crystal  symmetry  case  method  result  measured
V6C2N  P-31m  (10-10) surface, ending in V2N over V2C and, on the other side, ending in V2C over V2C  DFT (r2SCAN)  mean E_surf 3.35 J/m^2; tensile surface stress averaged over both faces and all in-plane directions -0.2 N/m  -
orthorhombic Al8Au5La2Si2  Cmmm, orthorhombic  (001) face, Au3Al4Si2-terminated, with La2Au2Al4 beneath and, on the other side, La2Au2Al4-terminated, with Au3Al4Si2 beneath  DFT (r2SCAN)  mean E_surf 1.40 J/m^2; tensile surface stress averaged over both faces and all in-plane directions 1.0 N/m  -
FeSe2  Pa-3  (111) surface, ending in half a plane of Fe over Se  DFT (r2SCAN)  mean E_surf 1.20 J/m^2; filled surface-state position with respect to the VB maximum 0.49 eV; tensile surface stress averaged over both faces and all in-plane directions -0.9 N/m  -
Sn3GeO8  Immm  (011) surface, ending in 2 O over SnGe and, on the other side, ending in 2 O over 2 Sn  DFT (r2SCAN)  mean E_surf 1.34 J/m^2; tensile surface stress averaged over both faces and all in-plane directions 2.1 N/m  -
tetragonal Au3Mg2Zn  P4/mmm, tetragonal  (100) face, Mg2Zn-terminated, with 3 Au beneath and, on the other side, terminated by 3 Au, with Mg2Zn beneath  DFT (r2SCAN)  mean E_surf 1.24 J/m^2; tensile surface stress averaged over both faces and all in-plane directions 0.9 N/m  -
Fe3Ge  Fm-3m  (111) surface, ending in Fe over Fe and Fe and, on the other side, ending in Ge over Fe  DFT (r2SCAN)  mean E_surf 1.95 J/m^2; tensile surface stress averaged over both faces and all in-plane directions 1.5 N/m  -
tetragonal B4HoNi  I4/mmm, tetragonal  (101) face, terminated by 2 B, with 2 Ni beneath and, on the other side, NiB2-terminated, with Ho beneath  DFT (r2SCAN)  mean E_surf 2.66 J/m^2; tensile surface stress averaged over both faces and all in-plane directions 2.2 N/m  -
Mn2VGe  Fm-3m  (111) surface, ending in Mn over Ge and, on the other side, ending in V over Mn  DFT (r2SCAN)  mean E_surf 1.76 J/m^2; tensile surface stress averaged over both faces and all in-plane directions 1.2 N/m  -
monoclinic P4VW  Cm, monoclinic  (001) face, terminated by half a layer of P, with P and W beneath and, on the other side, terminated by half a layer of P, with V beneath  DFT (r2SCAN)  mean E_surf 1.69 J/m^2; tensile surface stress averaged over both faces and all in-plane directions 0.7 N/m  -
hexagonal CCsFO3Pb  P-6m2, hexagonal  (10-10) face, PbF-terminated, with O beneath and, on the other side, Cs-terminated, with 2 O beneath  DFT (r2SCAN)  mean E_surf 0.29 J/m^2; tensile surface stress averaged over both faces and all in-plane directions 0.9 N/m  -
orthorhombic Ba2SbSe5Te  Cmc2_1, orthorhombic  (001) face, terminated by half a layer of Se, with Se and Sb beneath and, on the other side, terminated by half a layer of Se, with Te beneath  r2SCAN+rVV10  mean E_surf 0.44 J/m^2; tensile surface stress averaged over both faces and all in-plane directions 0.5 N/m  -
rhombohedral LiO8  R-3m, rhombohedral  (01-12) face, terminated by half a layer of O, with half a layer of O and 2 O beneath  DFT (r2SCAN)  mean E_surf 0.23 J/m^2; tensile surface stress averaged over both faces and all in-plane directions 0.3 N/m  -
Pt3Ge  C2/m  (001) surface, ending in Pt over 2 Pt and, on the other side, ending in Ge over 2 Pt  DFT (r2SCAN)  mean E_surf 1.70 J/m^2; tensile surface stress averaged over both faces and all in-plane directions 2.8 N/m  -
tetragonal Ga4MgMnSe8  P-4, tetragonal  (102) face, MgGa2Se3-terminated, with Se beneath and, on the other side, Se-terminated, with MnGa2Se3 beneath  r2SCAN+rVV10  mean E_surf 0.67 J/m^2; filled surface-state position with respect to the VB maximum 0.77 eV; tensile surface stress averaged over both faces and all in-plane directions 0.2 N/m  -
Sr4MgZn  P4/mmm  (001) surface, ending in Sr over Zn and, on the other side, ending in Sr over Mg  DFT (r2SCAN)  mean E_surf 0.36 J/m^2; tensile surface stress averaged over both faces and all in-plane directions 0.2 N/m  -
orthorhombic NiPt5  Cmmm, orthorhombic  (001) face, NiPt2-terminated, with 3 Pt beneath and, on the other side, terminated by 3 Pt, with NiPt2 beneath  DFT (r2SCAN)  mean E_surf 2.17 J/m^2; tensile surface stress averaged over both faces and all in-plane directions 2.8 N/m  -
MgAg2Zn  Fm-3m  (100) surface, ending in half a plane of MgZn over 2 Ag  DFT (r2SCAN)  mean E_surf 1.16 J/m^2; tensile surface stress averaged over both faces and all in-plane directions 1.2 N/m  -
trigonal Al2NbO9Sr3  P-3m1, trigonal  (0001) face, terminated by half a layer of Al, with SrO3 beneath  DFT (r2SCAN)  mean E_surf 1.79 J/m^2; tensile surface stress averaged over both faces and all in-plane directions -2.5 N/m  -
tetragonal Ca4In5Y  P4/mmm, tetragonal  (001) face, In-terminated, with Y beneath and, on the other side, Ca-terminated, with In, Ca, In, Ca, In and Ca beneath  DFT (r2SCAN)  mean E_surf 0.87 J/m^2; tensile surface stress averaged over both faces and all in-plane directions 0.6 N/m  -
orthorhombic C2GaTi4  Cmcm, orthorhombic  (010) face, terminated by 2 Ti, with Ti beneath and, on the other side, Ti-terminated, with Ga beneath  DFT (r2SCAN)  mean E_surf 2.98 J/m^2; tensile surface stress averaged over both faces and all in-plane directions 0.1 N/m  -
Ca3ScAl8  R3m  (01-12) surface, ending in 2 Ca over 2 Al and, on the other side, ending in 6 Al over CaSc  DFT (r2SCAN)  mean E_surf 1.05 J/m^2; tensile surface stress averaged over both faces and all in-plane directions 1.5 N/m  -
tetragonal Ge3LaRu  I4mm, tetragonal  (101) face, La-terminated, with Ge beneath and, on the other side, Ge-terminated, with Ge and Ru beneath  DFT (r2SCAN)  mean E_surf 1.29 J/m^2; tensile surface stress averaged over both faces and all in-plane directions 1.4 N/m  -
24R-SiC  R3m  (10-11) surface, ending in C over Si, C, Si and C and, on the other side, ending in Si over C, Si, C and Si  DFT (r2SCAN)  mean E_surf 3.59 J/m^2; tensile surface stress averaged over both faces and all in-plane directions -0.2 N/m  SiC (phase not stated): mean surface energy 2.8 J/m² (ceramic)
Mg3Au  P-3c1  (10-11) surface, ending in Au over Mg and, on the other side, ending in Mg over MgAu  DFT (r2SCAN)  mean E_surf 1.03 J/m^2; tensile surface stress averaged over both faces and all in-plane directions 0.4 N/m  -
monoclinic Ni3Se4Te2  C2/m, monoclinic  (201) face, Te-terminated, with Ni beneath and, on the other side, Se-terminated, with Se beneath  DFT (r2SCAN)  mean E_surf 0.35 J/m^2; tensile surface stress averaged over both faces and all in-plane directions 1.6 N/m  -
cubic NY3Zn  Pm-3m, cubic  (100) face, Y2N-terminated, with YZn beneath and, on the other side, YZn-terminated, with Y2N beneath  DFT (r2SCAN)  mean E_surf 1.07 J/m^2; tensile surface stress averaged over both faces and all in-plane directions 0.8 N/m  -
orthorhombic Ge3NdNi  Cmmm, orthorhombic  (001) face, NiGe2-terminated, with NdGe beneath and, on the other side, NdGe-terminated, with NiGe2 beneath  DFT (r2SCAN)  mean E_surf 1.40 J/m^2; tensile surface stress averaged over both faces and all in-plane directions 1.5 N/m  -
hexagonal NiPY  P6_3/mmc, hexagonal  (0001) face, Y-terminated, with NiP beneath and, on the other side, NiP-terminated, with Y beneath  DFT (r2SCAN)  mean E_surf 1.90 J/m^2; tensile surface stress averaged over both faces and all in-plane directions 1.5 N/m  -
monoclinic CdHgSe2  Cm, monoclinic  (30-1) face, terminated by half a layer of CdHgSe2, with CdHgSe2 beneath  r2SCAN+rVV10  mean E_surf 0.43 J/m^2; filled surface-state position with respect to the VB maximum 0.31 eV; tensile surface stress averaged over both faces and all in-plane directions 0.1 N/m  -
cubic FeSi64  P-43m, cubic  (100) face, terminated by 8 Si, with 8 Si, 8 Si, 8 Si, 8 Si, 8 Si and FeSi8 beneath and, on the other side, terminated by 8 Si, with FeSi8 beneath  DFT (r2SCAN)  mean E_surf 1.47 J/m^2; tensile surface stress averaged over both faces and all in-plane directions 0.8 N/m  -
triclinic Te5Ti3  P-1, triclinic  (01-1) face, Ti-terminated, with 5 Te, Ti and 3 Ti beneath and, on the other side, terminated by 5 Te, with Ti and 3 Ti beneath  r2SCAN+rVV10  mean E_surf 0.51 J/m^2; tensile surface stress averaged over both faces and all in-plane directions 0.0 N/m  -
orthorhombic CaRh2YZn  Imm2, orthorhombic  (101) face, Y-terminated, with 2 Rh beneath and, on the other side, Zn-terminated, with Ca beneath  DFT (r2SCAN)  mean E_surf 1.33 J/m^2; tensile surface stress averaged over both faces and all in-plane directions 1.8 N/m  -